LiInRuH6 (lithium indium ruthenium hydride) (P312) was studied in DFT-PBEsol, where its bulk modulus B equals 48 GPa.

Within AM05, AuZnGe (F-43m) (remark: without LO-TO splitting) is found to have a highest Γ-point phonon frequency of 157 cm^-1.